Computed values

With DFT (PBEsol), we obtain for In₅As₄Sb (R3m, No. 160) (ε_[112̄0] = +1.5%, uniaxial) a lowest zone-center optical phonon frequency (negative if imaginary) of 26.63 1/cm.
With HSE12, we obtain for MnIn (P6/mmm, No. 191) a magnetic moment of 2.08 μB/atom.
With DFT (PBEsol), we obtain for Ba2MgSbO6 (Fm-3m) a formation energy of -2.32 eV atom⁻¹.
With hybrid DFT (HSE06), we obtain for Ca₂SnGeSe₄ (P2/m, No. 10) (-1.5% equibiaxial strain in (001)) a calculated band gap E_g of 1.55 eV.
With MVS, we obtain for Mg₂ScAl (P4/mmm, No. 123) a mean density of states in a window of roughly ±0.2 eV centred on E_F of 0.476 states/eV per atom and an average v_F of 5.934 10⁵ m/s.
Calculations on ScInZr₂C₄ (Cmmm, No. 65) with hybrid DFT (HSE06) yield a lowest zone-center optical phonon frequency (negative if imaginary) of 122.2 1/cm.
Calculations on LaScSe₂ (R3m, No. 160) (in the YScSe₂ lattice) with optB86b-vdW yield a mean density of states in a window of roughly ±0.2 eV centred on E_F of 0.393 states/eV per atom and an average v_F of 3.489 10⁵ m/s.
With rVV10, we obtain for Tl₄Cu₃AgS₄ (I4̄2m, No. 121) a volume of 22.2 A^3/atom.
With DFT (PBEsol), we obtain for Rb2Cu2HfS4 (C222) a G_Hill of 20.76 GPa, an E_VRH of 51.96 GPa, a Poisson's ratio ν_H in the Hill approximation of 0.252, a polycrystalline longitudinal sound velocity of 3.615 km s⁻¹ and a polycrystalline transverse sound velocity of 2.083 km s⁻¹.
With r2SCAN+rVV10, we obtain for Zn₅SeTe₄ (I4̄, No. 82) a volume of 26.9 A^3/atom.
Calculations on Ga₂BN₂P (Imm2, No. 44) (+2% axial strain along [001] at fixed cross-section) with DFT (PBEsol) yield an energy relative to the unstrained structure of 4.162 meV/atom and an applied uniaxial stress (σ > 0 for tension) of 5.900 GPa.
With DFT (r2SCAN), we obtain for MgCdO2 (R3m) (at 8 GPa) a volume of 13.1 A^3/atom.
With DFT (PBEsol), we obtain for VRuAgZn (F-43m) a volume of 14.0 A^3/atom.
Calculations on Ca₂Mg₄TeS₅ (C2/m, No. 12) with DFT (r2SCAN) yield a mean electronic dielectric constant ε_∞ of 5.261 and a directionally averaged long-wavelength refractive index of 2.294.
Calculations on VGaF₆ (R3̄, No. 148) (biaxially strained by +2.25% in the (0001) plane, cell otherwise fixed) with hybrid DFT (HSE06) yield a calculated band gap E_g of 3.69 eV.
Calculations on CuSbSn (P4/nmm, No. 129) with DFT (PBEsol) yield a calculated band gap E_g of 0.00 eV.